Computed values

## NbSi (space group Cmcm)
DFT (r2SCAN) results
resistivity times mean free path along worst axis: 14.1 ×10⁻¹⁶ Ω m²

## W3V8Hf (space group P3m1)
DFT (r2SCAN) results
calculated band gap: 0.00 eV

## KFeCrS3 (space group P21/m)
DFT (r2SCAN) results
states at the Fermi level per eV per atom of its element (Fe 3d): 0.59
states at the Fermi level per eV per atom of its element (Cr 3d): 0.050
states at the Fermi level per eV per atom of its element (S 3p): 0.052

## Al3Mn4Ti2C3 (space group C2/c)
DFT (r2SCAN) results
elastic constant (C46): 0.4 GPa

## IrNi3Y2P4 (space group P-4m2)
DFT (r2SCAN) results
permittivity at 633 nm (ε1): 6.3
permittivity at 633 nm (ε2): 18

## GaInAu6Ba2 (space group C2/m)
DFT (r2SCAN) results
field gradient Vzz (Ba): 2.64 ×10²¹ V/m²
field gradient's asymmetry (Ba): 0.39
quadrupole coupling size (Ba): 15.1 MHz
highest NQR line (Ba): 7.71 MHz
field gradient Vzz (In): 10.6 ×10²¹ V/m²
field gradient's asymmetry (In): 0.56

## TmSO5H (space group P21/c)
DFT (r2SCAN) results
electron mass (at 9° from a): 0.82 m_e
electron mass (at 9° from the normal to the ab plane): 0.97 m_e
electron mass (along b): 1.3 m_e

## Sc6PtGa5 (space group Cmmm)
DFT (r2SCAN) results
states at Fermi level with spin-orbit coupling: 0.48 per eV per atom

## CeTl3Br7 (space group Cm)
r2SCAN+rVV10 results
mean Bader basin volume (Tl): 32.2 Å³
mean Bader basin volume (Ce): 19.0 Å³
mean Bader basin volume (Br): 37.3 Å³

## ThCu2Cs2Te4 (space group C2/m)
hybrid DFT (HSE06) results
calculated least direct gap: 1.04 eV
calculated band gap with spin-orbit coupling: 0.91 eV
calculated least direct gap with spin-orbit coupling: 0.91 eV

## Ag2W2O7 (space group P-1)
DFT (r2SCAN) results
electrons per atom (filled shells, Ag 4d): 9.8
band centre from the valence band top (filled shells, Ag 4d): -1.97 eV
electrons per atom (filled shells, W 5d): 3.1
band centre from the valence band top (filled shells, W 5d): -5.20 eV
electrons per atom (filled shells, O 2p): 4.8
band centre from the valence band top (filled shells, O 2p): -3.71 eV

## Ga2Ir2Ca (space group I4/mmm)
DFT (r2SCAN) results
nearest neighbours (Ir–Ir): 2.45 Å
nearest neighbours (Ir–Ga): 2.52 Å
nearest neighbours (Ca–Ir): 3.20 Å

## Mn2YCP (space group Cmcm)
DFT (r2SCAN) results
magnetic moment: 0.00 μB/atom

## MnCu4Si2S7 (space group C2)
DFT (r2SCAN) results
elastic constant (C46): -1.2 GPa

## Ni7Hf3Si4 (space group C2/m)
DFT (r2SCAN) results
volume: 13.0 Å³/atom

## GaPt4Sr2Si3 (space group P-4m2)
DFT (r2SCAN) results
unscreened plasma energy of free electrons: 4.58 eV
least unscreened plasma energy over polarisations: 3.07 eV
lowest plasmon: 15.38 eV
plasmonic quality −ε1/ε2 at 633 nm: 0.60
sunlight absorbed by an opaque piece: 35 %
daylight through a 10 nm film: 35 %

## Ga4Mg2La (space group Immm)
DFT (r2SCAN) results
quadrupole coupling size (Mg): 7.10 MHz
highest NQR line (Mg): 2.09 MHz

## Sc2Gd2Si2C (space group I4/mmm)
DFT (r2SCAN) results
mean Bader basin volume (Gd): 19.6 Å³
mean Bader basin volume (Sc): 10.6 Å³
mean Bader basin volume (Si): 35.1 Å³
mean Bader basin volume (C): 15.8 Å³

## Cu7Rh3La2 (space group P2/m)
DFT (r2SCAN) results
permittivity at 633 nm (ε1): -6.6
permittivity at 633 nm (ε2): 25

## Ca8AsP3Br4 (space group R-3m)
hybrid DFT (HSE06) results
calculated band gap: 2.22 eV

## Sn2Pd2Mg (space group Pmmn)
DFT (r2SCAN) results
shear modulus: 36.9 GPa
Young's modulus: 98.4 GPa
Poisson ratio: 0.33
density: 8.01 g/cm³
hydrostatic bulk modulus: 98.6 GPa
universal anisotropy index: 0.27

## Zn2RuY3 (space group Cmmm)
DFT (r2SCAN) results
states at the Fermi level per eV per atom of its element (Y 4d): 0.71
states at the Fermi level per eV per atom of its element (Ru 4d): 0.42
states at the Fermi level per eV per atom of its element (Zn 3d): 0.014

## WNaF6 (space group P-1)
r2SCAN+U+rVV10 results
energy above hull: 0.0 meV/atom
density: 4.78 g/cm³

## Nb2GeB (space group P63/mmc)
DFT (r2SCAN) results
reflectance (450 nm): 48 %
reflectance (550 nm): 48 %
reflectance (633 nm): 47 %
reflectance (650 nm): 47 %

## ThCsS3 (space group C2/m)
r2SCAN+rVV10 results
electron effective mass: 1.40 m_e

## Sr2LaSi6 (space group P6/mmm)
DFT (r2SCAN) results
mean Bader basin volume (Sr): 18.8 Å³
mean Bader basin volume (La): 23.7 Å³
mean Bader basin volume (Si): 23.4 Å³

## CsCl-type AlDy
DFT (r2SCAN) results
interband ε2 (0.5 eV): 1.5
interband ε2 (0.75 eV): 7.6
interband ε2 (1 eV): 12
interband ε2 (1.25 eV): 27
interband ε2 (1.5 eV): 44
interband ε2 (2 eV): 33

## Al2Mn3Ge (space group Cmmm)
DFT (r2SCAN) results
electrons per atom (filled shells, Ge 4p): 3.2
band centre from the Fermi level (filled shells, Ge 4p): -4.37 eV

## Y6PtTe2 (space group P-62m)
r2SCAN+rVV10 results
formation energy: -1.02 eV/atom

## ZrHfC (space group C2/m)
DFT (r2SCAN) results
elastic constant (C11): 214 GPa
elastic constant (C12): 31.4 GPa
elastic constant (C13): 134 GPa
elastic constant (C22): 316 GPa
elastic constant (C23): 83.4 GPa
elastic constant (C33): 196 GPa

## Sr2NiPoO6 (space group C2/m)
hybrid DFT (HSE06) results
sizes of the largest moments within atomic spheres (Ni): 1.68 μB

## Rh7Sr2P6 (space group P-421m)
DFT (r2SCAN) results
bulk modulus: 142 GPa